Simulation summary

compound; case; functional; remark; result
tetragonal-phase (P4mm) PbTiO₃(001) with SrO-terminated SrRuO₃(001) top and bottom contacts shorted together; 25 cation planes thick, ending in TiO2, cubic perovskite SrRuO3 strained to fit the film, abrupt single-domain model, planes counted from the interface that the polarization points away from; r2SCAN+rVV10; not checked against measurements; "mean Bader charge per cation in cation plane 19 2.31 e; mean Bader charge per cation in cation plane 20 1.44 e; mean Bader charge per cation in cation plane 21 2.31 e; mean Bader charge per cation in cation plane 22 1.43 e; mean Bader charge per cation in cation plane 23 2.30 e; mean Bader charge per cation in cation plane 24 1.43 e"
short-circuited Pt(001)/BaTiO₃(001)/Pt(001) capacitor with a tetragonal P4mm film; 21 cation planes thick, ending in BaO, fcc Pt strained to fit the film, abrupt single-domain model, planes counted from the interface that the polarization points away from; r2SCAN+rVV10; not checked against measurements; "mean Bader charge per cation in cation plane 19 1.57 e; mean Bader charge per cation in cation plane 20 2.27 e; mean Bader charge per cation in cation plane 21 1.54 e"